Calculated properties

We ran PET-MAD-S 1.6 (machine-learned potential) on In2Al2As3Bi (R3m) and found that its compression modulus is 56 GPa.
We ran EAM (force field) on ZrPd2Au (I4/mmm) and found that its compression modulus is 155 GPa.